Computed values

We ran TM on CrTi6Sb2 in Amm2 (remark: doubtful: it includes the strain energy of another functional's geometry) and found that its energy of formation is -0.36 eV/atom. We ran SevenNet-l3i5+D3(BJ) (machine-learned potential) on SbNO2F6 in Cmmm (remark: doubtful: it relaxed to a cell whose proportions differ from the given one's by over 8%) and found that its energy of formation is -1.69 eV/atom. When Ga2AgRh4Fe in P4/mmm is calculated with DFT-LDA (remark: doubtful: it includes the strain energy of another functional's geometry), the energy of formation is -0.29 eV/atom. We ran SevenNet-0 (machine-learned potential) on CdCoRhTi in F-43m and found that its energy of formation is -0.31 eV/atom. We ran DFT (PBEsol) on TiZrN2 in P-6m2 and found that its energy of formation is -1.83 eV/atom. We ran MS0 on Sr4SiGeO8 in Cmmm (remark: doubtful: it includes the strain energy of another functional's geometry) and found that its energy of formation is -2.79 eV/atom. We ran PET-MAD-S 1.6 (machine-learned potential) on PbGa4Zn3Sr2 in P-4m2 and found that its energy of formation is -0.37 eV/atom. When HgCuAgGeTe4 in P1 is calculated with DFT (PBEsol), the energy of formation is -0.05 eV/atom. We ran WC on CoGaGe in P4/nmm (remark: doubtful: it includes the strain energy of another functional's geometry) and found that its energy of formation is -0.26 eV/atom. When Sn2Ti3Hf in P3m1 is calculated with DFT (PBEsol), the energy of formation is -0.38 eV/atom. When HgSnSe2 in P3m1 is calculated with r²SCAN+rVV10, the energy of formation is -0.19 eV/atom. We ran SevenNet-l3i5 (machine-learned potential) on ZnNiSrSi in R3m and found that its energy of formation is -0.41 eV/atom. When Ga2Ni in P4/mmm is calculated with RPA@PBEsol (remark: doubtful: it includes the strain energy of another functional's geometry), the energy of formation is -0.27 eV/atom. We ran PET-OMAD-S (machine-learned potential) on Pb3Sn2CdS6 in C2/m and found that its energy of formation is -0.51 eV/atom. When CuMoSe4 in P-1 (P-1 order with 67% unlike pairs) is calculated with SevenNet-l3i5 (machine-learned potential), the energy of formation is -0.20 eV/atom. We ran DFT-LDA on Al2SeS in P-6m2 and found that its energy of formation is -0.81 eV/atom. When Rh2CrS4 in Fd-3m is calculated with DFT (PBEsol), the energy of formation is -0.49 eV/atom. When BiBaSe2F in P4/nmm is calculated with r2SCAN meta-GGA, the energy of formation is -1.95 eV/atom. When Os3Ge in P6_3/mmc is calculated with MACE-MPA-0 (machine-learned potential), the energy of formation is 0.38 eV/atom. We ran HSE06 hybrid DFT on BiNa2Rb in Pmmn (remark: doubtful: it includes the strain energy of another functional's geometry) and found that its energy of formation is -0.44 eV/atom. We ran r2SCAN meta-GGA on tetragonal scheelite NbLuO4 and found that its energy of formation is -3.43 eV/atom. We ran HSE06 hybrid DFT on MoTi2C2 in P-6m2 (remark: doubtful: it includes the strain energy of another functional's geometry) and found that its energy of formation is -0.58 eV/atom. When HgCrTe4 in P2/m is calculated with HSE06 hybrid DFT (remark: doubtful: it includes the strain energy of another functional's geometry), the energy of formation is -0.16 eV/atom. When W3TiS6Se2 in R-3m is calculated with DFT-LDA (remark: doubtful: it includes the strain energy of another functional's geometry), the energy of formation is -0.77 eV/atom.